Calculated properties

Ca1 O4 Sr1 Ti1 (Cmcm) by DFT (PBEsol) (remark: without LO-TO splitting) → highest zone-center phonon frequency 845 cm-1
Ca1 Cl6 Cs1 Sb1 (P312) by DD-r²SCANH → theoretical smallest direct gap 6.007 eV, median energy of the optical transitions 10.80 eV
Br6 Co1 Sn1 (R-3) by AM05 → largest spin moment on one atom 2.391 μB
Ag2 Al1 Ti3 (P4/mmm) by DFT (PBEsol) → bulk modulus 126 GPa
Co2 Ti1 (Cmmm) by DFT (PBEsol) → formation energy -0.3 eV/atom
Ag4PbBi (F-43m) by SevenNet-l3i5 (machine-learned potential) (remark: without LO-TO splitting) → highest zone-center phonon frequency 184 cm-1
Ir1 Mo4 Rh1 Ta1 W1 (Pmm2) by MACE-MPA-0 (machine-learned potential) → shear modulus (Hill average) 83.45 GPa, Young's modulus (Hill average) 228.1 GPa, Poisson's ratio (Hill average) 0.367, longitudinal speed of sound in a polycrystal 5.349 km/s, transverse speed of sound in a polycrystal 2.454 km/s, elastic Debye temperature 329.2 K
Sc2S3 (Fddd) by r²SCAN+D3(BJ) (remark: doubtful) → mean electron effective mass 0.46 m_e